Simulation summary

[DFT (r2SCAN)] ordered Cs0.2Rb0.2Li0.6Br in Cm (remark: without LO-TO splitting): maximum zone-center phonon frequency (no LO-TO splitting) = 343 1/cm
[DFT (r2SCAN)] NaAgGa2Te4 in I-4, -2.25% biaxial strain in the (001) plane: min. optical phonon freq. at Γ (imag. as negative) = 25.32 1/cm
[hybrid DFT (HSE06)] Hf2RuCu in Fm-3m, +0.8% uniaxial strain along [110]: density of states within about 0.2 eV of the Fermi energy = 0.501 states/eV per atom, average Fermi velocity = 4.110 10⁵ m/s, strain energy Es = 0.609 meV per atom, axial stress under uniaxial loading (tensile positive) = 1.313 GPa
[DFT (LDA)] Mn2Al2Ge in P-3m1 (remark: doubtful: it includes the strain energy of another functional's geometry): enthalpy of formation = -0.1 eV per atom